First-principles data

r2SCAN meta-GGA predicts that the titanium tantalum boride Ti₂Ta₃B₆ [No. 65] has a reflectance at a wavelength of 450 nm of 45 %, a reflectance at a wavelength of 550 nm of 49 %, a reflectance at a wavelength of 633 nm of 51 % and a reflectance at a wavelength of 650 nm of 52 %.

r2SCAN meta-GGA gives intermetallic TiMo₃ [No. 11] a reflectance at a wavelength of 450 nm of 59 %, a reflectance at a wavelength of 550 nm of 60 %, a reflectance at a wavelength of 633 nm of 62 % and a reflectance at a wavelength of 650 nm of 62 %.

r2SCAN meta-GGA predicts that intermetallic Ca₂Au₆Zn₃ [No. 167] has a reflectance at a wavelength of 450 nm of 66 %, a reflectance at a wavelength of 550 nm of 68 %, a reflectance at a wavelength of 633 nm of 66 % and a reflectance at a wavelength of 650 nm of 66 %.

r2SCAN meta-GGA predicts that intermetallic SrMgPd₂In₄ [No. 38] has a reflectance at a wavelength of 450 nm of 57 %, a reflectance at a wavelength of 550 nm of 61 %, a reflectance at a wavelength of 633 nm of 62 % and a reflectance at a wavelength of 650 nm of 63 %.

r2SCAN meta-GGA predicts that intermetallic ZrCuIn₂ [No. 123] has a reflectance at a wavelength of 450 nm of 50 %, a reflectance at a wavelength of 550 nm of 51 %, a reflectance at a wavelength of 633 nm of 45 % and a reflectance at a wavelength of 650 nm of 44 %.

r2SCAN meta-GGA predicts that Zr₄SnC₂S [No. 187] has a reflectance at a wavelength of 450 nm of 45 %, a reflectance at a wavelength of 550 nm of 47 %, a reflectance at a wavelength of 633 nm of 51 % and a reflectance at a wavelength of 650 nm of 52 %.

r2SCAN meta-GGA predicts that HfFePt2 [P4/mmm] has a reflectance at a wavelength of 450 nm of 56 %, a reflectance at a wavelength of 550 nm of 55 %, a reflectance at a wavelength of 633 nm of 57 % and a reflectance at a wavelength of 650 nm of 56 %.

r2SCAN meta-GGA gives Sc₈GeAs₃Se₄ [No. 166] a reflectance at a wavelength of 450 nm of 33 %, a reflectance at a wavelength of 550 nm of 34 %, a reflectance at a wavelength of 633 nm of 34 % and a reflectance at a wavelength of 650 nm of 34 %.

r2SCAN meta-GGA gives intermetallic La₂Au₃Al₄Sn [No. 115] a reflectance at a wavelength of 450 nm of 54 %, a reflectance at a wavelength of 550 nm of 53 %, a reflectance at a wavelength of 633 nm of 54 % and a reflectance at a wavelength of 650 nm of 54 %.

r2SCAN meta-GGA gives intermetallic Rh₃PdIn₄ [No. 166] a reflectance at a wavelength of 450 nm of 38 %, a reflectance at a wavelength of 550 nm of 45 %, a reflectance at a wavelength of 633 nm of 50 % and a reflectance at a wavelength of 650 nm of 50 %.

r2SCAN meta-GGA predicts that IrPd3In4 [P4/mmm] has a reflectance at a wavelength of 450 nm of 43 %, a reflectance at a wavelength of 550 nm of 45 %, a reflectance at a wavelength of 633 nm of 49 % and a reflectance at a wavelength of 650 nm of 50 %.

r2SCAN meta-GGA predicts that YZr5Zn6 [Immm] has a reflectance at a wavelength of 450 nm of 52 %, a reflectance at a wavelength of 550 nm of 54 %, a reflectance at a wavelength of 633 nm of 55 % and a reflectance at a wavelength of 650 nm of 55 %.

r2SCAN meta-GGA gives intermetallic Mg₈RhCu₂ [No. 12] a reflectance at a wavelength of 450 nm of 71 %, a reflectance at a wavelength of 550 nm of 71 %, a reflectance at a wavelength of 633 nm of 67 % and a reflectance at a wavelength of 650 nm of 67 %.

r2SCAN meta-GGA predicts that Zr2PdAl3 [P63/mmc] has a reflectance at a wavelength of 450 nm of 47 %, a reflectance at a wavelength of 550 nm of 53 %, a reflectance at a wavelength of 633 nm of 53 % and a reflectance at a wavelength of 650 nm of 53 %.

r2SCAN meta-GGA predicts that intermetallic YCoAl₄ [No. 63] has a reflectance at a wavelength of 450 nm of 55 %, a reflectance at a wavelength of 550 nm of 55 %, a reflectance at a wavelength of 633 nm of 53 % and a reflectance at a wavelength of 650 nm of 54 %.

r2SCAN meta-GGA predicts that Ba2ZnGe2 [C2/m] has a reflectance at a wavelength of 450 nm of 45 %, a reflectance at a wavelength of 550 nm of 42 %, a reflectance at a wavelength of 633 nm of 43 % and a reflectance at a wavelength of 650 nm of 42 %.

r2SCAN meta-GGA predicts that intermetallic RhIr₈ [No. 139] has a reflectance at a wavelength of 450 nm of 76 %, a reflectance at a wavelength of 550 nm of 74 %, a reflectance at a wavelength of 633 nm of 75 % and a reflectance at a wavelength of 650 nm of 75 %.

r2SCAN meta-GGA predicts that the tantalum vanadium boride TaVB [No. 62] has a reflectance at a wavelength of 450 nm of 48 %, a reflectance at a wavelength of 550 nm of 53 %, a reflectance at a wavelength of 633 nm of 54 % and a reflectance at a wavelength of 650 nm of 54 %.

r2SCAN meta-GGA predicts that intermetallic Sc₅RuAl₄ [No. 123] has a reflectance at a wavelength of 450 nm of 51 %, a reflectance at a wavelength of 550 nm of 57 %, a reflectance at a wavelength of 633 nm of 59 % and a reflectance at a wavelength of 650 nm of 59 %.

r2SCAN meta-GGA gives intermetallic Ir₂PdAl₃ [No. 123] a reflectance at a wavelength of 450 nm of 39 %, a reflectance at a wavelength of 550 nm of 50 %, a reflectance at a wavelength of 633 nm of 54 % and a reflectance at a wavelength of 650 nm of 56 %.

r2SCAN meta-GGA gives Zr₈O₂N₃ [No. 12] a reflectance at a wavelength of 450 nm of 44 %, a reflectance at a wavelength of 550 nm of 45 %, a reflectance at a wavelength of 633 nm of 49 % and a reflectance at a wavelength of 650 nm of 50 %.

r2SCAN meta-GGA gives the yttrium zinc selenide Y₅ZnSe₄ [No. 87] a reflectance at a wavelength of 450 nm of 31 %, a reflectance at a wavelength of 550 nm of 36 %, a reflectance at a wavelength of 633 nm of 42 % and a reflectance at a wavelength of 650 nm of 44 %.

r2SCAN meta-GGA predicts that the nickel iridium telluride Ni₂IrTe₄ [No. 12] has a reflectance at a wavelength of 450 nm of 49 %, a reflectance at a wavelength of 550 nm of 53 %, a reflectance at a wavelength of 633 nm of 56 % and a reflectance at a wavelength of 650 nm of 57 %.

r2SCAN meta-GGA gives intermetallic Sr₂Au₇Bi [No. 115] a reflectance at a wavelength of 450 nm of 45 %, a reflectance at a wavelength of 550 nm of 53 %, a reflectance at a wavelength of 633 nm of 63 % and a reflectance at a wavelength of 650 nm of 63 %.